Relaxed structures from a DFT study of interstitial O near the interface of SiO2 on the polar faces of 4H-SiC (model 3)

They can include metastable forms and reference structures, such as a clean host or a free molecule. Learned potentials proposed many of the starting structures, and made any amorphous part.

A periodic cell (C91H8O63Si119, charge -1, net moment 1 μB), relaxed in r2SCAN:
281
Lattice="11.0972 0 0 -0.4268 11.089 0 -0.2774 0.1456 26.3739" pbc="T T T"
C 4.138 4.501 0.592
C 3.289 7.489 0.578
C 0.052 0.059 0.725
C 8.046 0.794 0.655
C 5.044 1.53 0.683
C 1.974 2.189 0.73
C 10.146 3.016 0.705
C 7.148 3.768 0.661
C 1.17 5.225 0.721
C 6.327 6.715 0.74
C 5.523 9.65 0.661
C 9.313 5.973 0.767
C 0.349 8.181 0.769
C 8.526 8.991 0.8
C 2.43 10.415 0.82
Si 3.73 2.756 1.223
Si 9.787 1.27 1.26
Si 6.751 2.032 1.299
Si 0.742 3.502 1.318
Si 8.867 4.247 1.301
Si 5.866 4.988 1.293
Si 2.879 5.743 1.255
Si -0.089 6.462 1.345
Si 8.046 7.211 1.323
Si 5.028 7.945 1.291
Si 4.202 10.89 1.271
Si 2.044 8.664 1.362
Si 10.246 9.453 1.391
Si 7.189 10.19 1.357
Si 1.64 0.549 1.601
C 3.737 2.764 3.147
C 9.745 1.281 3.182
C 6.743 2.027 3.184
C 0.765 3.501 3.207
C 8.876 4.24 3.189
C 5.878 4.987 3.178
C 2.899 5.734 3.16
C -0.079 6.466 3.222
C 8.037 7.227 3.204
C 5.025 7.945 3.183
C 2.056 8.672 3.243
C 7.18 10.169 3.225
C 4.184 10.892 3.182
C 10.195 9.435 3.263
C 1.629 0.547 3.387
Si 6.314 0.304 3.84
Si 8.457 2.516 3.825
Si 5.45 3.26 3.808
Si 2.474 4.004 3.82
Si 10.588 4.744 3.841
Si 7.607 5.485 3.813
Si 4.596 6.219 3.821
Si 6.74 8.436 3.837
Si 3.357 1.051 3.876
Si 0.328 1.795 3.894
Si 1.625 6.95 3.859
Si 9.749 7.704 3.86
Si 3.758 9.173 3.854
Si 0.786 9.892 3.936
Si 8.895 10.658 3.862
C 6.314 0.301 5.73
C 8.454 2.519 5.722
C 5.456 3.264 5.703
C 2.476 4.001 5.718
C 10.603 4.75 5.726
C 7.628 5.491 5.699
C 4.601 6.216 5.714
C 1.627 6.957 5.743
C 9.751 7.708 5.744
C 6.738 8.432 5.728
C 3.758 9.177 5.747
C 3.341 1.047 5.755
C 0.336 1.785 5.769
C 0.783 9.906 5.806
C 8.884 10.652 5.752
Si 6.734 2.032 6.344
Si 8.907 4.25 6.34
Si 5.911 4.998 6.287
Si 8.046 7.221 6.35
Si 1.627 0.557 6.408
Si 9.729 1.289 6.38
Si 3.753 2.776 6.373
Si 0.769 3.511 6.379
Si 2.895 5.722 6.378
Si -0.073 6.472 6.383
Si 5.027 7.934 6.367
Si 2.06 8.668 6.411
Si 10.167 9.423 6.405
Si 7.169 10.154 6.364
Si 4.183 10.903 6.384
C 6.222 5.095 8.111
C 6.734 2.038 8.223
C 3.705 2.715 8.228
C 8.975 4.25 8.216
C 2.813 5.753 8.239
C 8.102 7.276 8.225
C 7.163 10.148 8.25
C 1.604 0.549 8.3
C 9.722 1.274 8.254
C 0.758 3.495 8.251
C -0.083 6.485 8.273
C 5.03 7.921 8.252
C 2.055 8.677 8.301
C 10.175 9.438 8.294
C 4.174 10.896 8.266
Si 7.303 3.745 8.8
Si 6.429 6.804 8.833
Si 11.002 0.06 8.928
Si 8.01 0.787 8.856
Si 5 1.557 8.872
Si 2.027 2.289 8.933
Si 10.183 2.993 8.862
Si 1.165 5.214 8.925
Si 9.327 5.998 8.872
Si 3.313 7.413 8.921
Si 0.345 8.198 8.941
Si 8.484 8.954 8.912
Si 5.446 9.656 8.88
Si 2.46 10.404 8.919
Si 3.658 4.349 9.111
O 5.219 4.847 9.081
C 7.985 0.769 10.728
C 10.132 2.988 10.749
C 7.156 3.756 10.663
C 6.313 6.721 10.713
C 4.967 1.543 10.766
C 1.119 5.244 10.837
C 9.295 5.988 10.76
C 3.279 7.41 10.847
C 8.445 8.908 10.828
C 5.427 9.648 10.767
C 2.441 10.397 10.819
C 10.535 11.144 10.845
C 2 2.25 10.852
C 0.323 8.208 10.869
C 3.967 4.437 10.976
Si 5.778 4.965 11.19
Si 6.703 2.032 11.268
Si 8.86 4.248 11.302
Si 9.649 1.292 11.42
Si 0.715 3.506 11.425
Si 7.998 7.157 11.426
Si 5.01 7.906 11.377
Si 7.139 10.138 11.38
Si 4.155 10.892 11.392
Si 1.579 0.537 11.455
Si -0.124 6.482 11.472
Si 2.037 8.686 11.497
Si 10.131 9.433 11.515
Si 3.693 2.735 11.553
Si 2.789 5.7 11.565
C 6.696 2.004 13.082
C 8.889 4.26 13.129
C 5.831 4.986 13.063
C 1.582 0.576 13.347
C 0.688 3.515 13.315
C 5.011 7.879 13.259
C 7.12 10.115 13.258
C 4.171 10.88 13.283
C 9.59 1.302 13.35
C -0.094 6.496 13.4
C 8.002 7.115 13.355
C 2.059 8.719 13.447
C 3.763 2.756 13.52
C 2.822 5.69 13.518
C 10.129 9.458 13.485
Si 6.304 0.341 13.763
Si 7.499 5.269 13.845
Si 6.719 8.356 13.835
Si 0.214 1.789 13.851
Si 8.259 2.663 13.853
Si 5.623 3.312 13.87
Si 10.491 4.764 13.893
Si 4.624 6.131 13.851
Si 3.338 1.004 13.956
Si 9.68 7.684 14.023
Si 3.837 9.155 13.963
Si 8.756 10.665 13.994
Si 2.36 3.908 14.086
Si 1.61 7.007 14.077
Si 0.776 9.984 14.082
C 7.133 3.746 15.089
O 6.423 0.564 15.384
O 0.054 1.841 15.468
O 10.209 4.834 15.534
O 4.891 5.941 15.468
H 9.651 7.657 15.507
O 6.695 8.271 15.466
O 3.394 0.795 15.578
O 4.204 9.127 15.603
O 8.436 10.685 15.635
O 2.006 3.617 15.722
O 1.676 7.23 15.721
O 0.962 10.22 15.739
H 7.129 3.755 16.175
Si 7.085 11.11 16.444
Si 0.966 2.618 16.543
Si 5.537 8.748 16.49
Si 2.351 0.136 16.615
Si 10.501 4.866 17.117
Si 4.715 6.052 17.057
Si 1.838 6.744 17.251
O 6.274 9.961 17.281
O 1.655 1.415 17.364
O 7.886 1.207 17.463
O -0.058 3.393 17.532
O 3.175 5.883 17.456
O 5.216 7.533 17.512
O 0.603 5.811 17.566
O 5.497 4.864 17.807
O 2.683 10.5 17.833
O 9.309 5.497 18.026
O 1.82 7.824 18.459
Si 7.591 1.665 18.958
O 7.027 3.178 19.025
Si 5.711 4.099 19.209
Si 9.618 6.258 19.449
O 10.493 7.642 19.448
Si 2.566 10.516 19.442
O 4.456 3.163 19.63
O 6.524 0.675 19.692
Si 0.898 8.202 19.746
O 8.988 1.606 19.778
O 3.83 9.613 19.928
O 1.148 9.813 19.874
O 8.168 6.657 20.022
O 3.057 0.926 20.076
O 5.962 5.21 20.357
O 10.418 5.156 20.351
O 5.878 7.866 20.514
Si 3.842 2.17 20.766
Si 6.761 6.544 20.796
Si 4.775 8.928 21.046
O 1.338 7.606 21.199
Si 6.278 0.594 21.304
Si 9.052 1.684 21.385
O 5.026 1.539 21.678
O 2.917 3.039 21.76
O 9.413 3.18 21.834
Si 10.356 4.487 21.819
O 5.58 10.153 21.759
O 10.134 0.656 21.989
O 7.606 1.225 21.984
O 3.809 8.119 22.048
O 2.796 5.689 22.094
Si 2.466 7.265 22.311
O 0.693 4.138 22.45
O 7.097 6.385 22.376
Si 2.297 4.246 22.631
O 9.642 5.566 22.764
O 8.754 9.639 23.24
Si 8.257 6.001 23.426
Si 9.515 11.059 23.434
O 2.02 7.591 23.87
O -0.111 11.026 24.096
O 2.715 4.186 24.209
O 8.677 7.284 24.293
O 9.041 0.837 24.447
Si 8.069 8.748 24.409
O 7.778 4.913 24.489
O 6.463 8.624 24.503
O 7.155 2.433 24.646
O 5.29 4.132 24.592
O 4.09 6.406 24.741
O 3.974 9.111 24.672
O 5.973 11.107 24.651
Si 3.931 4.824 25.104
Si 3.184 7.733 25.052
Si 7.605 0.996 25.18
Si 6.768 3.877 25.189
Si 5.398 9.679 25.183
Si 0.839 0.396 25.549
O 1.381 1.97 25.68
O 8.553 9.449 25.772
O 1.763 10.551 25.766
H 4.773 1.658 25.958
H 9.904 3.181 25.981
H 0.844 5.363 25.996
H 6.065 6.859 26.019
H 0.075 8.343 26.045
H 9.071 6.132 26.053

A periodic cell (C91H8O63Si119, charge -1, net moment 1 μB), relaxed in r2SCAN:
281
Lattice="11.0972 0 0 -0.4268 11.089 0 -0.2774 0.1456 26.3739" pbc="T T T"
C 4.138 4.505 0.592
C 3.289 7.493 0.574
C 0.054 0.06 0.726
C 8.047 0.797 0.654
C 5.045 1.533 0.682
C 1.975 2.192 0.729
C 10.145 3.022 0.703
C 7.148 3.772 0.661
C 1.171 5.232 0.723
C 6.328 6.717 0.744
C 5.524 9.653 0.66
C 9.314 5.979 0.77
C 0.348 8.183 0.77
C 8.525 8.992 0.805
C 2.431 10.417 0.819
Si 3.731 2.759 1.222
Si 9.79 1.272 1.256
Si 6.753 2.035 1.298
Si 0.742 3.507 1.312
Si 8.866 4.254 1.301
Si 5.865 4.991 1.295
Si 2.88 5.748 1.256
Si 8.045 7.213 1.331
Si 5.028 7.949 1.291
Si 4.203 10.892 1.269
Si -0.088 6.468 1.351
Si 2.043 8.666 1.36
Si 10.245 9.454 1.393
Si 7.19 10.193 1.358
Si 1.642 0.552 1.601
C 3.738 2.767 3.145
C 9.752 1.283 3.175
C 6.747 2.03 3.183
C 0.766 3.508 3.199
C 8.875 4.25 3.189
C 5.875 4.988 3.18
C 2.902 5.739 3.162
C -0.079 6.471 3.231
C 8.032 7.225 3.214
C 5.025 7.949 3.183
C 2.055 8.673 3.24
C 7.182 10.172 3.226
C 4.185 10.894 3.18
C 10.193 9.433 3.267
C 1.633 0.548 3.388
Si 6.314 0.305 3.838
Si 8.47 2.522 3.813
Si 5.45 3.262 3.808
Si 2.474 4.009 3.816
Si 10.589 4.747 3.841
Si 7.594 5.483 3.825
Si 4.6 6.223 3.825
Si 6.738 8.441 3.841
Si 3.361 1.054 3.877
Si 0.335 1.804 3.887
Si 1.629 6.953 3.863
Si 9.743 7.704 3.869
Si 3.757 9.175 3.853
Si 0.785 9.891 3.934
Si 8.897 10.662 3.862
C 6.315 0.306 5.728
C 8.489 2.53 5.701
C 5.458 3.259 5.705
C 2.48 4.008 5.711
C 10.604 4.755 5.727
C 7.596 5.482 5.719
C 4.605 6.224 5.719
C 6.736 8.438 5.731
C 3.752 9.179 5.74
C 3.345 1.049 5.757
C 0.353 1.801 5.758
C 1.634 6.958 5.752
C 9.736 7.702 5.758
C 0.777 9.901 5.802
C 8.887 10.658 5.752
Si 6.771 2.04 6.289
Si 8.903 4.267 6.338
Si 5.879 4.985 6.344
Si 1.623 0.553 6.4
Si 9.759 1.294 6.368
Si 3.752 2.777 6.37
Si 0.782 3.524 6.379
Si 2.907 5.722 6.376
Si -0.071 6.475 6.382
Si 8.021 7.209 6.362
Si 5.026 7.949 6.372
Si 2.058 8.675 6.412
Si 10.161 9.423 6.409
Si 7.168 10.162 6.366
Si 4.183 10.898 6.389
C 7.087 2.128 8.111
C 9.826 1.284 8.237
C 3.668 2.802 8.225
C 8.961 4.322 8.212
C 5.883 4.978 8.227
C 8.02 7.213 8.245
C 7.17 10.163 8.25
C 4.128 10.832 8.243
C 1.603 0.536 8.274
C 0.77 3.526 8.267
C 2.903 5.729 8.268
C -0.061 6.494 8.271
C 5.021 7.941 8.262
C 2.033 8.669 8.3
C 10.151 9.414 8.299
Si 8.161 0.777 8.827
Si 7.278 3.851 8.8
Si 2.024 2.26 8.929
Si 10.177 3.024 8.866
Si 4.159 4.468 8.886
Si 1.196 5.242 8.909
Si 9.339 6.018 8.874
Si 6.309 6.715 8.865
Si 3.31 7.442 8.923
Si 0.34 8.198 8.943
Si 8.445 8.922 8.915
Si 5.441 9.682 8.886
Si 2.443 10.405 8.93
Si -0.495 11.136 8.915
Si 4.511 1.396 9.092
O 6.086 1.849 9.071
C 7.997 0.773 10.697
C 10.125 3 10.749
C 7.155 3.763 10.664
C 6.301 6.714 10.745
C 10.966 0.06 10.836
C 1.984 2.294 10.847
C 4.125 4.468 10.792
C 1.162 5.241 10.817
C 9.307 5.985 10.761
C 3.285 7.427 10.841
C 8.437 8.905 10.829
C 5.415 9.662 10.781
C 2.409 10.371 10.835
C 0.314 8.2 10.869
C 4.809 1.485 10.95
Si 6.623 1.998 11.161
Si 8.856 4.245 11.304
Si 5.86 4.974 11.293
Si 1.581 0.553 11.449
Si 9.644 1.295 11.413
Si 0.703 3.52 11.423
Si 8.008 7.158 11.43
Si 5.008 7.922 11.394
Si 7.136 10.151 11.371
Si 3.676 2.782 11.549
Si 2.859 5.694 11.478
Si -0.105 6.475 11.464
Si 2.02 8.676 11.508
Si 10.131 9.437 11.508
Si 4.101 10.848 11.475
C 6.689 1.996 13.029
C 8.886 4.257 13.13
C 5.836 4.982 13.114
C 1.584 0.587 13.341
C 9.592 1.301 13.341
C 0.681 3.524 13.313
C 5.009 7.88 13.276
C 7.122 10.117 13.253
C 4.158 10.852 13.348
C -0.087 6.486 13.387
C 8.006 7.111 13.362
C 3.75 2.795 13.515
C 2.843 5.676 13.456
C 2.055 8.709 13.457
C 10.133 9.461 13.479
Si 6.304 0.345 13.756
Si 0.212 1.795 13.846
Si 8.248 2.645 13.821
Si 6.723 8.359 13.838
Si 5.628 3.287 13.868
Si 10.486 4.762 13.892
Si 7.512 5.259 13.878
Si 4.618 6.134 13.862
Si 3.334 1.023 13.952
Si 1.62 6.986 14.048
Si 9.692 7.684 14.014
Si 3.83 9.139 14.006
Si 8.758 10.665 13.988
Si 2.353 3.921 14.085
Si 0.782 9.989 14.078
C 7.14 3.707 15.089
O 6.438 0.575 15.379
O 0.054 1.85 15.462
O 10.199 4.854 15.531
O 4.851 5.943 15.48
H 9.679 7.654 15.498
O 6.699 8.271 15.469
O 3.381 0.858 15.582
O 4.193 9.092 15.645
O 8.443 10.682 15.63
O 1.986 3.648 15.723
O 1.716 7.162 15.697
O 0.982 10.235 15.734
H 7.144 3.677 16.174
Si 7.093 11.11 16.439
Si 0.954 2.635 16.541
Si 5.548 8.737 16.506
Si 2.352 0.167 16.614
Si 10.494 4.881 17.114
Si 4.719 6.044 17.074
Si 1.849 6.734 17.246
O 6.281 9.963 17.28
O 1.641 1.434 17.369
O 7.895 1.204 17.462
O -0.078 3.404 17.527
O 3.187 5.887 17.507
O 5.252 7.515 17.529
O 0.604 5.815 17.569
O 5.508 4.844 17.796
O 2.695 10.534 17.828
O 9.306 5.519 18.024
O 1.812 7.848 18.424
Si 7.602 1.662 18.958
O 7.043 3.177 19.029
Si 5.725 4.096 19.206
Si 9.623 6.273 19.448
O 10.5 7.655 19.443
Si 2.577 10.529 19.437
O 4.47 3.165 19.633
O 6.53 0.678 19.693
Si 0.908 8.214 19.728
O 9 1.597 19.776
O 3.838 9.617 19.919
O 1.159 9.823 19.863
O 8.178 6.675 20.029
O 3.067 0.933 20.084
O 5.974 5.218 20.343
O 10.422 5.167 20.346
O 5.884 7.874 20.513
Si 3.853 2.177 20.771
Si 6.767 6.551 20.793
Si 4.781 8.936 21.041
O 1.357 7.609 21.176
Si 6.286 0.6 21.306
Si 9.063 1.684 21.382
O 5.037 1.547 21.684
O 2.926 3.047 21.762
O 9.426 3.181 21.824
Si 10.362 4.493 21.812
O 5.584 10.159 21.758
O 10.141 0.655 21.992
O 7.616 1.229 21.983
O 3.816 8.129 22.044
O 2.806 5.696 22.091
Si 2.474 7.272 22.301
O 0.7 4.149 22.443
O 7.096 6.383 22.374
Si 2.303 4.255 22.629
O 9.642 5.565 22.76
O 8.752 9.641 23.243
Si 8.258 6 23.423
Si 9.516 11.06 23.436
O 2.024 7.598 23.86
O -0.11 11.022 24.099
O 2.716 4.194 24.209
O 8.678 7.284 24.289
O 9.043 0.84 24.449
Si 8.069 8.747 24.41
O 7.782 4.913 24.488
O 6.463 8.623 24.505
O 7.153 2.435 24.647
O 5.291 4.138 24.592
O 5.977 11.108 24.649
O 4.091 6.412 24.74
O 3.975 9.116 24.67
Si 3.184 7.738 25.047
Si 3.932 4.83 25.104
Si 7.607 0.999 25.18
Si 6.768 3.88 25.189
Si 5.399 9.681 25.183
Si 0.841 0.395 25.549
O 1.382 1.969 25.68
O 8.554 9.445 25.775
O 1.765 10.55 25.765
H 4.776 1.661 25.957
H 9.899 3.189 25.978
H 0.843 5.378 25.997
H 6.069 6.861 26.023
H 0.069 8.343 26.046
H 9.073 6.145 26.056

A periodic cell (C91H8O63Si119, charge -2), relaxed in r2SCAN:
281
Lattice="11.0972 0 0 -0.4268 11.089 0 -0.2774 0.1456 26.3739" pbc="T T T"
C 4.131 4.501 0.591
C 3.282 7.487 0.575
C 0.045 0.058 0.724
C 8.037 0.794 0.654
C 5.034 1.529 0.685
C 1.967 2.191 0.726
C 10.139 3.014 0.706
C 7.138 3.767 0.665
C 1.164 5.226 0.719
C 6.32 6.714 0.742
C 5.516 9.646 0.661
C 9.307 5.972 0.767
C 0.342 8.18 0.771
C 8.518 8.99 0.801
C 2.423 10.415 0.818
Si 3.72 2.757 1.22
Si 9.78 1.268 1.262
Si 6.742 2.028 1.306
Si 0.738 3.503 1.321
Si 8.861 4.246 1.304
Si 5.855 4.991 1.299
Si 2.873 5.742 1.256
Si -0.093 6.46 1.349
Si 8.039 7.209 1.321
Si 5.02 7.943 1.295
Si 4.197 10.887 1.274
Si 2.041 8.662 1.363
Si 10.238 9.454 1.392
Si 7.18 10.192 1.36
Si 1.632 0.552 1.601
C 3.737 2.766 3.146
C 9.744 1.282 3.185
C 6.743 2.027 3.188
C 0.765 3.501 3.21
C 8.877 4.24 3.19
C 5.875 4.986 3.186
C 2.897 5.734 3.163
C -0.079 6.465 3.227
C 8.037 7.226 3.202
C 5.027 7.944 3.189
C 2.058 8.67 3.244
C 7.179 10.169 3.228
C 4.181 10.893 3.182
C 10.194 9.436 3.261
C 1.628 0.55 3.389
Si 6.314 0.306 3.836
Si 8.458 2.518 3.825
Si 5.452 3.258 3.812
Si 2.478 4.004 3.813
Si 10.591 4.741 3.839
Si 7.609 5.484 3.806
Si 4.598 6.22 3.821
Si 6.744 8.438 3.837
Si 3.762 9.177 3.85
Si 3.365 1.053 3.875
Si 0.329 1.798 3.894
Si 1.629 6.951 3.858
Si 9.751 7.707 3.857
Si 0.791 9.891 3.93
Si 8.896 10.658 3.859
C 6.331 0.307 5.729
C 8.471 2.524 5.724
C 5.471 3.27 5.715
C 2.494 4.003 5.72
C 10.623 4.75 5.732
C 7.653 5.499 5.696
C 4.615 6.218 5.725
C 9.767 7.713 5.741
C 6.757 8.436 5.73
C 3.776 9.182 5.746
C 3.36 1.054 5.758
C 0.353 1.792 5.776
C 1.649 6.957 5.751
C 0.801 9.908 5.801
C 8.901 10.657 5.753
Si 6.75 2.035 6.344
Si 8.923 4.252 6.34
Si 5.942 5.006 6.277
Si 8.063 7.228 6.348
Si 1.643 0.554 6.397
Si 9.741 1.293 6.38
Si 3.762 2.781 6.372
Si 0.79 3.515 6.384
Si 2.907 5.715 6.378
Si -0.061 6.478 6.377
Si 5.043 7.94 6.365
Si 2.076 8.674 6.408
Si 10.183 9.428 6.401
Si 7.183 10.159 6.364
Si 4.199 10.906 6.382
C 6.272 5.112 8.096
C 6.731 2.046 8.225
C 8.994 4.249 8.218
C 8.113 7.289 8.227
C 1.604 0.526 8.29
C 9.725 1.28 8.258
C 3.677 2.727 8.255
C 0.783 3.5 8.277
C 2.803 5.718 8.269
C -0.091 6.499 8.269
C 5.028 7.92 8.252
C 2.062 8.665 8.3
C 10.181 9.441 8.29
C 7.164 10.153 8.25
C 4.174 10.904 8.267
Si 7.322 3.746 8.803
Si 6.443 6.82 8.835
Si 10.995 0.057 8.932
Si 8.007 0.792 8.861
Si 5.003 1.559 8.887
Si 2.003 2.228 8.929
Si 10.19 2.992 8.877
Si 1.119 5.248 8.921
Si 9.321 6.003 8.876
Si 3.315 7.409 8.937
Si 0.345 8.206 8.943
Si 8.489 8.966 8.915
Si 5.446 9.66 8.882
Si 2.467 10.393 8.919
O 5.263 4.848 9.047
Si 3.742 4.366 9.087
C 7.973 0.772 10.732
C 7.151 3.757 10.665
C 6.305 6.72 10.712
C 4.96 1.545 10.776
C 1.984 2.249 10.837
C 10.12 2.988 10.758
C 1.11 5.239 10.829
C 9.286 5.988 10.762
C 8.439 8.913 10.823
C 5.418 9.648 10.767
C 2.432 10.396 10.819
C 10.528 11.141 10.84
C 3.953 4.434 10.947
C 3.271 7.408 10.852
C 0.314 8.207 10.869
Si 5.786 4.966 11.216
Si 6.699 2.037 11.287
Si 8.849 4.249 11.319
Si 9.641 1.285 11.428
Si 0.7 3.501 11.428
Si 7.991 7.165 11.429
Si 5.007 7.907 11.382
Si 7.135 10.142 11.384
Si 4.15 10.891 11.398
Si 1.569 0.536 11.454
Si -0.133 6.481 11.474
Si 2.029 8.685 11.501
Si 10.121 9.435 11.517
Si 3.679 2.726 11.553
Si 2.781 5.701 11.563
C 6.694 2.011 13.097
C 8.882 4.261 13.141
C 5.827 4.981 13.071
C 1.579 0.572 13.343
C 9.591 1.295 13.344
C 0.685 3.512 13.315
C 7.998 7.123 13.343
C 5.007 7.882 13.261
C 7.117 10.117 13.259
C 4.167 10.879 13.286
C -0.097 6.494 13.396
C 2.057 8.716 13.448
C 3.748 2.754 13.496
C 2.817 5.685 13.51
C 10.129 9.453 13.488
Si 6.301 0.344 13.761
Si 0.209 1.784 13.845
Si 4.619 6.131 13.845
Si 6.72 8.359 13.827
Si 3.332 1.006 13.942
Si 8.254 2.667 13.895
Si 5.617 3.313 13.912
Si 10.486 4.761 13.888
Si 7.498 5.271 13.888
Si 9.673 7.68 14.019
Si 3.836 9.156 13.964
Si 8.755 10.665 13.987
Si 2.357 3.902 14.079
Si 1.604 7.001 14.071
Si 0.773 9.981 14.078
C 7.127 3.752 15.113
O 6.412 0.545 15.388
O 0.065 1.831 15.465
O 10.242 4.838 15.535
O 4.867 5.962 15.466
H 9.644 7.641 15.503
O 6.695 8.277 15.461
O 3.391 0.808 15.57
O 4.2 9.125 15.609
O 8.438 10.684 15.633
O 2.01 3.615 15.72
O 1.676 7.211 15.72
O 0.966 10.219 15.738
H 7.125 3.759 16.197
Si 7.086 11.105 16.438
Si 0.97 2.615 16.537
Si 5.54 8.749 16.486
Si 2.354 0.141 16.606
Si 10.512 4.863 17.117
Si 4.716 6.056 17.054
Si 1.841 6.74 17.252
O 6.282 9.956 17.285
O 1.658 1.414 17.366
O 7.881 1.202 17.461
O -0.052 3.388 17.533
O 3.181 5.889 17.477
O 5.225 7.534 17.514
O 0.612 5.804 17.588
O 5.5 4.864 17.8
O 2.69 10.506 17.826
O 9.316 5.494 18.025
O 1.816 7.834 18.45
Si 7.585 1.662 18.953
O 7.026 3.177 19.026
Si 5.711 4.102 19.201
Si 9.62 6.26 19.444
O 10.492 7.646 19.446
Si 2.567 10.52 19.433
O 4.456 3.167 19.626
O 6.514 0.677 19.69
Si 0.898 8.208 19.74
O 8.982 1.596 19.776
O 3.826 9.613 19.925
O 1.146 9.82 19.865
O 8.168 6.662 20.012
O 3.057 0.929 20.071
O 5.961 5.214 20.348
O 10.415 5.164 20.357
O 5.88 7.871 20.509
Si 3.839 2.175 20.761
Si 6.762 6.547 20.788
Si 4.772 8.928 21.041
O 1.339 7.615 21.194
Si 6.27 0.597 21.302
Si 9.046 1.68 21.383
O 5.019 1.543 21.677
O 2.91 3.043 21.751
O 9.408 3.178 21.823
Si 10.349 4.485 21.821
O 5.573 10.155 21.755
O 10.125 0.651 21.988
O 7.598 1.228 21.98
O 3.81 8.112 22.039
O 2.783 5.689 22.084
Si 2.463 7.266 22.31
O 0.687 4.132 22.447
O 7.098 6.384 22.366
Si 2.291 4.247 22.63
O 9.633 5.556 22.772
O 8.742 9.636 23.237
Si 8.246 5.998 23.43
Si 9.504 11.056 23.437
O 2.017 7.593 23.864
O -0.123 11.022 24.097
O 2.708 4.187 24.204
O 8.669 7.286 24.286
O 9.024 0.836 24.44
Si 8.058 8.748 24.41
O 7.757 4.915 24.488
O 6.452 8.623 24.498
O 7.148 2.434 24.645
O 5.278 4.124 24.588
O 5.963 11.105 24.648
O 4.08 6.402 24.731
O 3.968 9.109 24.664
Si 3.923 4.822 25.11
Si 3.179 7.731 25.056
Si 7.593 0.996 25.186
Si 6.753 3.874 25.197
Si 5.388 9.677 25.189
Si 0.828 0.394 25.553
O 1.363 1.97 25.673
O 8.542 9.451 25.769
O 1.752 10.55 25.762
H 4.765 1.657 25.96
H 9.899 3.178 25.982
H 0.831 5.365 25.995
H 6.056 6.856 26.021
H 0.067 8.341 26.048
H 9.072 6.13 26.053
